At the SevenNet-l3i5 (machine-learned potential) level, In$_2$RuZr$_6$ (P$\bar{6}$2m, no. 189) shows a V/N of 22.2 Å³ per atom.
At the HISS level, Sr$_2$CdPBi (P2$_1$/m, no. 11) (constrained to the Sr$_2$ZnPBi lattice) shows a calculated E$_g$ (direct) of 0.922 eV.